First-principles data

r2SCAN meta-GGA run on GaAl₃B₅ in #164 finished: volume = 9.9 Å³/atom
r2SCAN+rVV10 run on Rb₁₁SbTe₄ in #87 finished: volume = 48.3 Å³/atom